First-principles data

## Ti8Ga4N (space group No. 194)
r²SCAN results
theoretical Eg: 0.0 eV

## cubic Li2Se(110) with a monoclinic NbAs2(001) overlayer
r²SCAN+rVV10 results
remark: this method failed a lab check: work of separation
W_sep: 0.886 J m-2